Formula & Space group & Case & Theory & Remark & Result \\
\hline
Cl_S-doped wurtzite CdS (P63mc, 2.78% of S sites, 5.5×10²⁰ cm⁻³) & - & ordered doping with neutral centers, lattice parameters constrained to undoped r2SCAN+rVV10 values, excluding spin-orbit coupling & HSE06 on r2SCAN geometries & this method missed its lab check & E$_{F}$ − E$_{VBM}$ 3.087 eV; absorption-edge blueshift 1.024 eV; electron optical effective mass 0.357 m_e; unscreened plasma frequency 1.46 eV \\
Si–Si oxidation by HO$_{2}$⁻(aq) in silicon modeled as the Si(SiH$_{3}$)F$_{2}$-SiH$_{3}$ cluster & - & stepwise oxidative pathway, 1 M etchant, 2 added explicit waters & ωB97M-V/SMD//B3LYP-D4 & this method missed its lab check & relative Gibbs energy of the pre-reactive complex (25 °C, separated reactants as zero) 21.6 kJ mol⁻¹; ΔG(INT) vs. separated reactants (adduct, 25 °C) -44.7 kJ mol⁻¹; Gibbs energy at 25 °C of the second activated complex (formation of Si–O, scission of Si–Si and O–O, transfer of hydrogen) taking the separated reactants as zero -17.0 kJ mol⁻¹; free energy of the product complex with respect to the isolated reactants at 25 °C -595.7 kJ mol⁻¹ \\
(OH + H)/AlN(10-10) at full coverage (one OH atop each surface Al, one H atop each surface N) & - & band of the O-H stretch of hydrogen-bonded OH bonded to Al and Hf (one mode per cell) at the reacting site after the step O-H* + HfCl4 → O-HfCl3* + HCl, A$_{cell}$ = 0.9 nm² & rev-vdW-DF2 & the product may have lower forms & bond length averaged over the stretching bonds 0.993 Å \\
RuO$_{2}$ & #136 & F hopping between interstitial positions, in the (001) plane, where transport is slowest & RPBE + harmonic transition-state theory on rescaled r2SCAN geometries and vibrations & not checked against measurements; run without spin, though r2SCAN would give the crystal moments; one saddle of the network is mostly a move of host atoms, with an assumed prefactor; an unconverged hop may be higher; a lower path may have been missed; most of the impurity would be trapped at vacancies, so a measured diffusivity would be lower & base-10 logarithm of the diffusivity D (m²/s) at 100 °C -17.7; base-10 logarithm of the diffusivity D (m²/s) at 400 °C -13.3; base-10 logarithm of the diffusivity D (m²/s) at 800 °C -11.3; activation energy for diffusion from the Arrhenius slope at 400 °C 0.72 eV; log10 D$_{0}$ (D$_{0}$ in m²/s, T = 400 °C) -7.8 \\
thermal atomic layer deposition of iridium on Ir(211) from iridium acetylacetonate (Ir(acac)3) and HCOOH & - & doses: 10 Pa for 2 s then 100 Pa for 10 s, with 5 s purges, acac: acetylacetonate & a mean-field microkinetic model on optB88-vdW//rev-vdW-DF2 (worse than guessing on published processes) & this model missed its lab check; every site acts as a step edge in the model; the model has no sink for the precursor's carbon, so any that stays limits growth; no sign that the precursor is stable & upper bound of the ALD temperature window, 50–400 °C scan 400 °C \\
HF$_{2}$⁻-induced splitting of Sn(OH)$_{3}$-OSn(OH)$_{3}$ (SnO$_{2}$ model cluster) at its Sn–O bond under aqueous conditions & - & 4 extra explicit H2O, [etchant] = 1 M, incoming ligand coordinates to the metal first & PBE0-D3(BJ)/SMD//B3LYP-D4 & this method missed its lab check; the change with temperature is unreliable; the metal has fewer neighbors than in many solids, so may react far more easily than its film; the metal may hold too few waters; ωB97M-V's barriers on metals are below measured ones; forms with a further bridge, which can be much lower, were left out & log10 of the Eyring rate constant per bond (s⁻¹) at 80 °C and 1 M etchant 5.5 \\
adsorbed CH$_{3}$CNCH$_{3}$ on Al-terminated Ni$_{2}$Al$_{3}$(10-11) & - & - & rev-vdW-DF2 & - & total net Bader charge summed over the adsorbate atoms -2.20 e; ΔΦ$_{ads}$ at an area of 1.21 nm² per adsorbate -0.27 eV; highest adsorbate normal-mode frequency (harmonic approximation) 2988 cm^-1 \\
ligand loss from adsorbed Mo(N(CH$_{3}$)$_{2}$)4 to adsorbed Mo(N(CH$_{3}$)$_{2}$)3 plus adsorbed N(CH$_{3}$)$_{2}$ on the (321) face of molybdenum precovered with 5.4 Al per nm² & - & lateral cell area: 1.67 nm² & rev-vdW-DF2 & this method missed its lab check on clean surfaces' barriers & barrier height from the adsorbed reactant to the transition state 0.14 eV; E$_{TS}$ relative to the gas-phase reactant -2.62 eV \\